cubic InK2BO4 [F-43m]; WC; calculated smallest direct gap: 2.079 eV